DFT results

| Formula | Case | Functional | Remark | Result |
|---|---|---|---|---|
| germanium (space group Fd-3m) with a substitutional magnesium concentration of 1.4×10²¹ atoms/cm³ (3.12 at.%) | periodically repeated neutral dopants, lattice constants fixed at the undoped r2SCAN values, no SOC, L-point conduction band edge | r2SCAN meta-GGA | not checked against measurements | energy of the conduction valley at Γ relative to the band edge (undoped host) -0.062 eV; change on doping in the energy of the conduction valley at Γ relative to the band edge 0.040 eV; energy of the conduction valley at 0.81 of the way from Γ to X relative to the band edge (undoped host) 0.346 eV; change on doping in the energy of the conduction valley at 0.81 of the way from Γ to X relative to the band edge -0.009 eV |
| Be-doped GaAlAs2 (P-4m2, 1.4×10²¹ cm⁻³, 12.5% of Ga sites substituted) | periodically doped ordered alloy, neutral impurities, r2SCAN cell parameters from before doping, excluding SOC | HSE06 on r²SCAN geometries | not checked against measurements | energy of the conduction valley at Γ relative to the band edge (undoped host) 0.049 eV; change on doping in the energy of the conduction valley at Γ relative to the band edge -0.016 eV; energy of the conduction valley at 0.94 of the way from Γ to M relative to the band edge (undoped host) 0.254 eV; change on doping in the energy of the conduction valley at 0.94 of the way from Γ to M relative to the band edge -0.053 eV |